Relaxed structures from a DFT study of Ag on Ga's site in GaN (P63mc)

They can include metastable forms, forms that only their symmetry keeps from distorting, and reference structures, such as a clean host or a free molecule. Many lattices were held, and may come from another functional. Learned potentials proposed many of the starting structures, and made any amorphous part.

A supercell with the defect (1 Ag, 77 Ga and 78 N atoms, charge +1, net moment 1 μB), relaxed in HSE06:
156
Lattice="11.1438 -2.7574 5.1846 -1.592 -8.2721 10.3692 6.3679 -5.5148 -10.3692" pbc="T T T"
N 7.961 -6.441 -8.414
Ga 6.365 -7.356 -7.769
N 6.366 -7.351 -5.821
N 9.545 -7.355 -5.824
N 12.713 -7.355 -5.827
N 4.768 -4.601 -5.808
Ga 6.375 -9.19 -5.195
Ga 4.773 -6.441 -5.177
Ga 7.958 -6.439 -5.179
Ga 11.128 -6.432 -5.183
N 6.377 -9.189 -3.239
N 9.554 -9.191 -3.231
N 12.736 -9.19 -3.232
N 15.918 -9.195 -3.227
N 4.776 -6.439 -3.226
N 7.96 -6.434 -3.229
N 11.139 -6.434 -3.232
N 3.184 -3.682 -3.228
N 6.367 -3.678 -3.233
Ga 4.775 -10.093 -2.643
Ga 7.965 -10.109 -2.599
Ga 11.144 -10.111 -2.595
Ga 14.319 -10.116 -2.591
Ga 6.37 -7.351 -2.594
Ga 9.551 -7.353 -2.592
Ga 12.724 -7.355 -2.589
Ga 15.88 -7.372 -2.567
Ga 4.778 -4.599 -2.595
Ga 7.959 -4.595 -2.595
N 6.578 -12.989 -0.721
N 4.773 -9.938 -0.693
N 7.966 -10.109 -0.639
N 11.147 -10.11 -0.64
N 14.327 -10.109 -0.64
N 9.553 -7.352 -0.639
N 12.734 -7.353 -0.638
N 3.174 -7.332 -0.64
N 6.376 -7.342 -0.639
N 4.783 -4.601 -0.641
N 7.961 -4.594 -0.642
N 11.144 -4.599 -0.644
N 3.203 -1.859 -0.643
Ag 4.787 -11.957 -0.009
Ga 8.029 -11.925 0.018
Ga 11.164 -11.943 0.001
Ga 14.327 -11.946 -0.01
Ga 6.408 -9.162 0.019
Ga 9.565 -9.184 0.001
Ga 12.737 -9.189 0
Ga 4.778 -6.433 0
Ga 7.97 -6.425 0.001
Ga 11.144 -6.434 -0.001
Ga 14.321 -6.434 0.007
Ga 3.193 -3.697 0
Ga 6.371 -3.678 -0.002
Ga 9.554 -3.681 -0.012
Ga 1.607 -0.991 0.017
N 14.32 -11.945 1.944
N 9.553 -3.685 1.944
N 9.55 -14.705 1.952
N 7.967 -11.947 1.957
N 11.146 -11.946 1.954
N 3.18 -9.186 1.956
N 6.372 -9.189 1.96
N 9.55 -9.192 1.954
N 12.733 -9.191 1.953
N 1.589 -6.432 1.955
N 4.778 -6.435 1.953
N 7.962 -6.434 1.953
N 11.143 -6.436 1.954
N 3.186 -3.68 1.951
N 6.37 -3.677 1.953
N 4.771 -11.946 2.115
Ga 6.406 -12.89 2.612
Ga 9.563 -12.871 2.597
Ga 12.734 -12.866 2.588
Ga 4.773 -10.067 2.618
Ga 7.964 -10.107 2.604
Ga 11.144 -10.108 2.593
Ga 14.323 -10.106 2.59
Ga 9.552 -7.354 2.592
Ga 12.734 -7.354 2.592
Ga 3.182 -7.343 2.593
Ga 6.371 -7.344 2.596
Ga 1.593 -4.593 2.588
Ga 4.779 -4.597 2.592
Ga 7.958 -4.598 2.588
Ga 11.144 -4.601 2.585
Ga 3.192 -1.848 2.595
Ga 6.364 -1.84 2.588
N 14.175 -15.707 4.489
N 9.549 -12.867 4.548
N 12.731 -12.864 4.546
N 1.596 -10.114 4.546
N 11.14 -10.108 4.547
N 3.188 -7.353 4.543
N 6.367 -7.355 4.547
N 9.55 -7.354 4.546
N 12.734 -7.349 4.546
N 1.595 -4.592 4.54
N 4.775 -4.597 4.544
N 7.95 -4.607 4.544
N 11.143 -4.598 4.545
N 6.372 -12.871 4.556
N 4.775 -10.103 4.562
N 7.959 -10.11 4.552
Ga 12.684 -14.69 5.197
Ga 4.773 -11.949 5.184
Ga 7.962 -11.945 5.192
Ga 11.134 -11.942 5.186
Ga 14.289 -11.913 5.198
Ga 3.179 -9.187 5.19
Ga 6.371 -9.189 5.194
Ga 9.551 -9.191 5.188
Ga 12.725 -9.181 5.186
Ga 1.601 -6.428 5.168
Ga 4.777 -6.433 5.183
Ga 7.957 -6.445 5.187
Ga 11.14 -6.444 5.185
Ga 3.186 -3.678 5.184
Ga 6.362 -3.678 5.184
Ga 9.543 -3.723 5.201
N 12.727 -14.705 7.141
N 7.959 -11.948 7.141
N 11.144 -11.949 7.139
N 3.183 -9.191 7.141
N 6.369 -9.192 7.143
N 9.552 -9.191 7.142
N 1.607 -6.428 7.122
N 4.78 -6.433 7.136
N 7.962 -6.436 7.139
N 11.143 -6.431 7.139
Ga 0.025 -7.368 7.702
Ga 9.55 -12.869 7.773
Ga 12.733 -12.867 7.782
Ga 1.597 -10.119 7.771
Ga 4.776 -10.113 7.773
Ga 7.96 -10.11 7.777
Ga 11.143 -10.11 7.776
Ga 3.193 -7.353 7.77
Ga 6.368 -7.353 7.773
Ga 9.552 -7.354 7.776
N 4.778 -10.114 9.727
N 7.962 -10.11 9.735
N 11.147 -10.112 9.734
N 3.211 -7.358 9.727
N 6.373 -7.353 9.725
N 9.555 -7.353 9.734
Ga 11.144 -11.958 10.353
Ga 3.193 -9.196 10.368
Ga 6.365 -9.189 10.356
Ga 9.555 -9.192 10.355
N 11.146 -11.966 12.307
N 6.36 -9.185 12.311
N 9.556 -9.194 12.337
Ga 7.943 -10.118 12.91
